## α-cristobalite SiO2(101) with a single-silanol density of 4.9 × 10^14 cm⁻², etch step (*NH)(*O)2SiF + H(g) → (*O)2SiHF + *NH• (H• breaking the Si-N back bond, from the Si side; NH in place of one of the site's O neighbours), 1.63 nm² cell
ωB97M-V//r2SCAN+rVV10 with a CCSD(T) cluster correction results
remark: not checked against measurements
adsorption energy before reaction (negative if bound): -0.01 eV